Computed values

Within PET-OMat-S (machine-learned potential), RuGeSi (P-62m, hexagonal) (remark: doubtful: the cell is unstable against strain in DFT) is found to have a bulk modulus of 142 GPa.
Lu3ScSe3O4 (Amm2) was studied in PBEsol, where its bulk modulus equals 100 GPa.